DFT results

| compound | symmetry | system | method | work function [eV] |
|---|---|---|---|---|
| Ti3Nb2Ge3 (11-22) | P6_3/mcm, No. 193 | - | r²SCAN | 4.07 |
| HfTi2N4 | Cmcm | (130) surface | GGA-PBEsol | 4.30 |
| BaAg2Sn2 (101) | I4/mmm, No. 139 | - | r²SCAN | 2.67 |
| Y3ThP4 (201) | Cmmm, No. 65 | - | r²SCAN+rVV10 | 3.36 |